r²SCAN gives La₂SnO₂ in I4/mmm (remark: has imaginary modes) a frequency of the most unstable phonon mode of -78 cm-1.
r2SCAN+U predicts that 2H-BaCoO₃ (remark: has imaginary modes) has a frequency of the most unstable phonon mode of -213 cm-1, a highest phonon frequency ω_max of 682 cm-1 and a maximum longitudinal phonon frequency at the Gamma point of 675 cm-1.
r²SCAN predicts that KSeO₂F in P2₁/m (remark: has imaginary modes) has a frequency of the most unstable phonon mode of -32 cm-1, a highest phonon frequency ω_max of 927 cm-1 and a maximum longitudinal phonon frequency at the Gamma point of 927 cm-1.
r²SCAN predicts that full-Heusler Ni₂MnGe (remark: has imaginary modes) has a frequency of the most unstable phonon mode of -22 cm-1 and a highest phonon frequency ω_max of 267 cm-1.
r²SCAN gives PrZn3P3 in P63/mmc (remark: has imaginary modes) a frequency of the most unstable phonon mode of -23 cm-1.
r2SCAN+rVV10 gives BaSrCuS₃ in Cmcm (remark: has imaginary modes) a frequency of the most unstable phonon mode of -39 cm-1 and a highest phonon frequency ω_max of 279 cm-1.
r2SCAN+rVV10 gives Sn₂P₂S₆ in R3̄ (remark: has imaginary modes) a frequency of the most unstable phonon mode of -22 cm-1, a highest phonon frequency ω_max of 588 cm-1 and a maximum longitudinal phonon frequency at the Gamma point of 588 cm-1.
r²SCAN predicts that CsHSi₂O₅ in Pnma (remark: has imaginary modes) has a frequency of the most unstable phonon mode of -553 cm-1 and a highest phonon frequency ω_max of 1403 cm-1.